DFT results

Q: What does DFT (r2SCAN) give for Nb3VSe10 (space group Pm)?
A: The calculated energy band gap is 0.00 eV.